the reaction SiH3F* → SiH3* + F* on Si-terminated CoSi2(111) by harmonic transition-state theory on RPBE//rev-vdW-DF2 => log10 of the forward rate constant in s⁻¹ at 200 °C 1.6, log10 of the forward rate constant in s⁻¹ at 300 °C 3.4, log10 of the forward rate constant in s⁻¹ at 400 °C 4.7, base-10 logarithm of the per-site reverse rate constant in s⁻¹ at 300 °C and unit coverages 0.8, log₁₀ of the surface reaction probability per collision from the gas phase at 300 °C -12.4
CH₂NCHC(CH₂)O(a) → CH₂C(O)CHNCH(a) + H(a) on the Cu(111) facet by harmonic transition-state theory on RPBE//rev-vdW-DF2 => log10 of the forward rate constant in s⁻¹ at 200 °C 0.9, log10 of the forward rate constant in s⁻¹ at 300 °C 3.1, log10 of the forward rate constant in s⁻¹ at 400 °C 4.7, base-10 logarithm of the per-site reverse rate constant in s⁻¹ at 300 °C and unit coverages 8.1
cyclo[CH₂CH₂CH₂CH₂CH]* to cyclo[CH₂CH₂CH₂CHCH]* + H* over Si-terminated C54-TiSi₂(111) by harmonic transition-state theory on optB88-vdW//rev-vdW-DF2 (remark: the same calculation in rev-vdW-DF2 missed its lab check on barriers) => log10 of the forward rate constant in s⁻¹ at 200 °C 1.7, log10 of the forward rate constant in s⁻¹ at 300 °C 3.7, log10 of the forward rate constant in s⁻¹ at 400 °C 5.1, base-10 logarithm of the per-site reverse rate constant in s⁻¹ at 300 °C and unit coverages 6.8
CC(O)CC(CF₂)O* → CCCC(CF₂)O* + O* on the Al-terminated θ-CuAl₂(001) surface by harmonic transition-state theory on RPBE//rev-vdW-DF2 (remark: the surface itself rearranges; only an estimate, as no saddle converged) => log10 of the forward rate constant in s⁻¹ at 200 °C 7.6, log10 of the forward rate constant in s⁻¹ at 300 °C 8.6, log10 of the forward rate constant in s⁻¹ at 400 °C 9.3, base-10 logarithm of the per-site reverse rate constant in s⁻¹ at 300 °C and unit coverages -7.6
Al(N(CH₃)₂)Cl* → Al(N(CH₃)₂)* + Cl* on Al-terminated Al₃Ti(110) by harmonic transition-state theory on optB88-vdW//rev-vdW-DF2 (remark: the same calculation in rev-vdW-DF2 missed its lab check on barriers) => log10 of the forward rate constant in s⁻¹ at 200 °C 3.4, log10 of the forward rate constant in s⁻¹ at 300 °C 5.1, log10 of the forward rate constant in s⁻¹ at 400 °C 6.3, base-10 logarithm of the per-site reverse rate constant in s⁻¹ at 300 °C and unit coverages 13.1
the reaction chain-C6* → CCCCC* + C* on Al-terminated Al3Ta(110), chain-C6: a chain of bare carbon atoms by harmonic transition-state theory on RPBE//rev-vdW-DF2 => log10 of the forward rate constant in s⁻¹ at 200 °C -3.4, log10 of the forward rate constant in s⁻¹ at 300 °C -0.7, log10 of the forward rate constant in s⁻¹ at 400 °C 1.3, base-10 logarithm of the per-site reverse rate constant in s⁻¹ at 300 °C and unit coverages 7.5
*CH₂C → *CHC + *H on the Hf/N-terminated HfN(100) facet by harmonic transition-state theory on r2SCAN+rVV10//rev-vdW-DF2 (remark: the same calculation in rev-vdW-DF2 missed its lab check on barriers; the program warned about an electronic state) => log10 of the forward rate constant in s⁻¹ at 200 °C 10.5, log10 of the forward rate constant in s⁻¹ at 300 °C 11.0, log10 of the forward rate constant in s⁻¹ at 400 °C 11.3, base-10 logarithm of the per-site reverse rate constant in s⁻¹ at 300 °C and unit coverages 6.0
NbCl₄(a) → NbCl₃(a) + Cl(a) on the Si-terminated (101̄2) face of NbSi₂ by harmonic transition-state theory on rev-vdW-DF2 (remark: this method missed its lab check on barriers; the saddle is mainly another motion than the bond's breaking) => log10 of the forward rate constant in s⁻¹ at 200 °C 11.5, log10 of the forward rate constant in s⁻¹ at 300 °C 11.7, log10 of the forward rate constant in s⁻¹ at 400 °C 11.9